Calculated properties

Formula & Space group & System & Theory & Electron affinity [eV] \\
\hline
orthorhombic CuPS & #62 & (010) face, 3.5 Å thick film & DFT-LDA & 4.20 \\